Calculations on AuIn2 (C2/m) with PBEsol yield an average distance from the Au site to its 12 nearest neighbors of 3.071 angstrom.